## ZrO2 (monoclinic, (010) orientation) between TiN(001) electrode layers, Ti atom (bonded to 5 N at 2.02 to 2.19 Å and 1 Cl at 2.54 Å; bonded to the added Cl; in the electrode's outer plane) at Cl on O's site (2.3 Å into the monoclinic ZrO2(010) from the electrode's outer plane) in a stack
PBEsol ΔSCF on r²SCAN geometries results
remark: atoms' shifts narrowly missed their lab check; one small model of the interface; the stack has a lower, rebuilt form; includes a wider rearrangement of the stack; the stack's own moments are left out
Ti 2p chemical shift relative to the same atom in the absence of the defect: -0.18 eV
initial-state contribution to the Ti 2p core-level shift relative to the same atom without the defect: -0.19 eV
contribution of final-state screening to the titanium 2p XPS shift compared with the same atom without the defect: 0.01 eV